Calculated properties

crystal, case, method, remark, result
periodic stack of TiO2 and GeO2 (101) layers sharing one rutile lattice, "alternating layers 2 and 1 cation planes thick, mechanically free", HSE06 on r2SCAN+rVV10 geometries, not checked against measurements, formation energy from 0.667 rutile TiO2 and 0.333 rutile GeO2 68.3 meV per formula unit
clean RuAl(110) surface, "surface Ru atom (bonded to 6 Al and 4 Ru, and to O and C of the adsorbate; 0.1 Å above the adsorbate-free surface's top heavy atom; one of 2 alike) beside reacted Cr(CO)6 (split into C5CrO5 (on Al and Ru) and CO (on Al and Ru)), surface concentration Γ = 1.00 nm⁻²", r2SCAN+rVV10, other products may be lower, min. Ru-Al bond distance 2.55 Å; Ru-Al bond length (max) 2.66 Å; Ru-Ru bond length (min) 2.93 Å; Ru-Ru bond length (max) 3.04 Å; Ru–O(ads) bond length 2.16 Å; Ru–C(ads) bond length 2.35 Å
F on O's site in amorphous InGaZnO4 (cooled at 3 K/ps), "at an O site originally bonded to Ga at 1.88 Å, Zn at 2.02 Å, Zn at 2.10 Å, In at 2.29 Å", HSE, a learned potential made the glass; not checked against measurements; one site in one model, "ΔE for filling V_O with ½F2 (q = 0 → +1, EF = E_CBM, negative if favorable) -4.72 eV; ΔE for filling V_O with ½F2 (q = +2 → +1, EF = E_CBM, negative if favorable) -4.35 eV"
O interstitial in 3:1:1 (In:Ga:Zn) amorphous In-Ga-Zn oxide, "at a site where it rests at charge 0 as a peroxide ion, with O bonded to Zn at 2.01 Å, Zn at 2.01 Å, Zn at 2.09 Å, and O bonded to Zn at 1.95 Å, In at 2.42 Å, Zn at 2.46 Å", HSE, "a learned potential made the glass; not checked against measurements, and a related check on crystals missed; the RPA puts such levels lower in energy; one site in one model", (0/2-) CTL below the CBM 0.76 eV
"S-doped InGaZnO4 (R3m, 6.25% of O sites substituted, 3.1×10²¹ cm⁻³)", "crystal with Ga and Zn in separate layers, periodic array of neutral dopants, site beside 1 Ga and 3 Zn, at the undoped r2SCAN lattice, site symmetry 3m, no spin-orbit coupling", HSE06 on r2SCAN geometries, "not checked against measurements; another form is close in energy, and other methods may prefer it", "shift of the valence band maximum on doping, referenced to the host atomic cores 0.611 eV; Bloch character retained by the valence band edge 56 %; atom-projected weight of S at the valence band edge EV 33 %; conduction-band shift ΔEc relative to the undoped crystal, aligned at the host cores 0.161 eV; remaining spectral weight at the bottom of the conduction band 94 %; S contribution to the conduction band minimum 2.6 %"
the gas-phase dissociative electron attachment e⁻ + ZrF3(NH2) → ZrF2(NH2)⁻ + F, -, ωB97M-V//ωB97X-D3(BJ), not checked against measurements, thermodynamic threshold (T = 0 K) 6.07 eV
m-hafnium(IV) oxide, "Y-for-Hf substitution (Y_Hf), μ_tot(q = +1) = 2 μB, μ_tot(q = 0) = 1 μB", DD-r2SCAN, the same atoms are lower as another defect; the host also self-traps holes; such values missed their lab check, vertical photoionization energy for hole emission from charge state +1 1.92 eV
an O vacancy with added 2 H near the interface of amorphous SiO2 on amorphous InGaZnO4 (model 2), 1.8 Å into the amorphous SiO2 from interface 2, HSE, one site in one model; the passivant doesn't stay bonded at the defect; its depth differs with its charge; this method missed its lab check, thermodynamic transition level ε(+4/+2) relative to the valence band maximum of amorphous InGaZnO4 2.34 eV
elementary step CCHC* + * → CHC* + C* on Ru(10-11), -, optB88-vdW//rev-vdW-DF2, not checked against measurements, reaction energy for separately adsorbed reactants and products -0.78 eV
gas-phase ion-pair formation e⁻ + TiMe → Ti⁺ + CH3⁻ + e⁻, -, r2SCAN-D4//ωB97X-D3(BJ), not checked against measurements, thermodynamic threshold (T = 0 K) 9.02 eV
N-terminated rock-salt TaN(111) / MnP-type NiSi(010) junction, "bottom layer named first, 10:3 surface-cell coincidence, residual strain ≤ 1.7%, close-packed rows at 7° to those of the preceding crystal", PBEsol+SOC + Landauer transport, the same calculation in r2SCAN missed its lab check on sharp joins of pure metals; an idealized interface; may not be converged, specific resistance 3.01 fΩ m²; avg. electron reflectance as seen from the bottom TaN side 84.9 %; ⟨R⟩ from the top NiSi side 57.3 %; Landauer conductance per unit cross-sectional area 0.2364 ×10¹⁵ S/m²
gas-phase dissociative electron attachment e⁻ + AlCl2(OSiMe3) → AlCl(OSiMe3)⁻ + Cl, -, PBE0-D3(BJ)//ωB97X-D3(BJ), not checked against measurements, thermodynamic threshold (T = 0 K) 2.96 eV